First-principles data

## magnesium oxide (MgO) (#225), point defect Ga_Mg, x_Ga = 6.25%
DD-r²SCANH results
calculated widest gap in the density of states around E_F: 4.665 eV
calculated HOMO-LUMO gap: 2.003 eV
expt.: undoped MgO (magnesia, Fm-3m): band gap = 7.8 eV